Computed values

Formula; Symmetry; Method; Average interband ε₂ between 800 and 2500 nm
Sc₄InN₂S; P6̄m2; r²SCAN; 14
AgInSbSe₄; Imma; r2SCAN+rVV10; 1.9
ScRhInAl4; P4/mmm; r²SCAN; 19
SrTiGe₃; P6₃/mmc; r²SCAN; 30
LaScP; P4/nmm; r²SCAN; 22
Y₂Pd₅Au₅; C2/m; r²SCAN; 32
Y₄PTe₃; Cmmm; r2SCAN+rVV10; 15
ZrNb₆Sn₆; P6/mmm; r²SCAN; 39
AsSe₅; Cm; r2SCAN+rVV10; 12
RhIr₅Ga₆; Cmmm; r²SCAN; 24
V₄Mo₂Cr₃; P3̄m1; r²SCAN; 44
Mn₃Ir; P4/mmm; r²SCAN; 26